| crystal | space group | functional | L* (CIELAB colour) | a* value | colour coordinate b* | chroma (C*ab) |
|---|---|---|---|---|---|---|
| intermetallic LaNi₂Sn₂ | I4/mmm, no. 139 | r²SCAN | 70 | -3 | 6 | 7 |
| Ca2Sc2Ge2O | I4/mmm | r²SCAN | 68 | 5 | -7 | 8 |